First-principles data

interstitial oxygen near the interface between amorphous SiO2 and the underlying amorphous InGaZnO4, 1.8 Å into the amorphous InGaZnO4 from interface 1, bonded to 1 In + 1 Si + 1 Zn at charge +2, bonded to 1 In + 1 Si + 1 Zn at charge -2 by r²SCAN (remark: one site in one model; one charge is only metastable; the defect moves or rebonds away from this site; not converged with the cell's size; its depth differs with its charge; the same calculation in HSE06 missed its lab check) => thermodynamic charge-state transition energy (+2/+1) measured from the valence band top of amorphous InGaZnO4 -0.12 eV
interstitial O near the interface of amorphous HfO2 on amorphous InGaZnO4, 6.9 Å into the amorphous InGaZnO4 from interface 2, bonded to 1 In + 1 O + 1 Zn at charge 0, bonded to 1 Ga + 3 Zn at charge -2 by r²SCAN (remark: one site in one model; a metastable level in HSE06; the glass itself may hold the carrier; includes a wider rearrangement of the stack; the defect moves or rebonds away from this site; not converged with the cell's size; its depth differs with its charge; the same calculation in HSE06 missed its lab check) => thermodynamic charge-state transition energy (-1/-2) measured from the valence band top of amorphous InGaZnO4 0.15 eV